[GGA-PBEsol] YAlN2 (P3m1): volume = 14 Å³/atom
[GGA-PBEsol] zinc blende AlP: volume = 20 Å³/atom